DFT results

compound, space group, system, theory, remark, Seebeck coefficient at 600 K (doping 1e+18 per cm³) [μV/K], Seebeck coefficient at 600 K (doping 1e+19 per cm³) [μV/K], Seebeck coefficient at 600 K (doping 1e+20 per cm³) [μV/K], Seebeck coefficient at 600 K (doping 1e+21 per cm³) [μV/K]
orthorhombic Hg1 Te2 Zn1, "Pmn21, No. 31", p-type carriers, r2SCAN+SOC, "The undoped crystal's own electrons and holes change the coefficient by 10 μV/K or more up to 10¹⁸ per cm³ at 600 K and up to 10¹⁹ at 900 K, and the second set's often at heavier doping and lower temperature too. Those values, of which some even have their sign reversed, hang on the gap, and on giving electrons and holes the same relaxation time. r2SCAN usually makes a gap too narrow. HSE06 gives these bands a gap of 0.72 eV", 303, 292, 147, 53